Computed values

TiOCl (Pmmn) / r2SCAN+U+rVV10 / net magnetic moment μ 0.00 μB per atom
triclinic C13H11Cl2CuN3OS (#2) / r2SCAN+rVV10 / density of states effective mass for electrons 7.0 m0 / CB effective density of states at 300 K 4.6e+20 cm⁻³ / spacing of the two lowest conduction bands in the spin channel of the CBM 0.00 eV / spin splitting between the conduction band edges 1.63 eV / effective mass of holes 6.7 m0 / hole DOS mass mdh 4.3 m0
triclinic BaAg5S4 (#2) / r2SCAN+rVV10 / mean Bader basin volume V_Bader of Ag 22.2 Å3 / mean Bader basin volume V_Bader of Ba 26.5 Å3 / mean Bader basin volume V_Bader of S 27.6 Å3
CaCo2Ga9 (P6/mmm) / r2SCAN meta-GGA / formation energy from the elements -0.28 eV atom⁻¹